Computed values

According to optB88-vdW//rev-vdW-DF2, Al(iPr-amd)(CH3)2(ads) on CoAl(110) (Al/Co surface plane) (iPr-amd: N,N'-diisopropylacetamidinate) (remark: the same calculation in rev-vdW-DF2 missed its lab check on binding energies) has an adsorption free energy in the harmonic approximation at 200 °C and 10 Pa of 0.30 eV, an adsorption free energy in the harmonic approximation at 300 °C and 10 Pa of 0.66 eV and an adsorption free energy in the harmonic approximation at 400 °C and 10 Pa of 1.02 eV.
At the optB88-vdW//rev-vdW-DF2 level, tmeda adsorbed on Ni/Si-terminated NiSi(111) (tmeda: tetramethylethylenediamine) (remark: the same calculation in rev-vdW-DF2 missed its lab check on binding energies) shows an adsorption free energy in the harmonic approximation at 200 °C and 10 Pa of -0.21 eV, an adsorption free energy in the harmonic approximation at 300 °C and 10 Pa of 0.09 eV and an adsorption free energy in the harmonic approximation at 400 °C and 10 Pa of 0.39 eV.